According to r2SCAN with semicore states, an O atom (bonded to 4 In and 1 Zn at 2.11 to 2.52 Å) in amorphous InGaZnO4 (cooled at 270 K/ps) (defect-free, quenched sample 8) (remark: such values missed their lab check; a learned potential made the glass) has a ¹⁷O quadrupole coupling constant (C_Q) of 3.94 MHz.